{"compound": "ScCl(ads) on the mixed Sc–Si termination of ScSi(010) (unit cell edges c < a < b)", "method": "rev-vdW-DF2", "remark": "the program warned about an electronic state", "minimum bond length from adsorbed-species scandium to surface silicon [Å]": 2.58, "nearest-neighbor distance from adsorbate Sc to surface Sc [Å]": 3.30, "minimum bond length from adsorbed-species chlorine to surface scandium [Å]": 2.57, "scandium–chlorine bond length in the adsorbate [Å]": 2.45}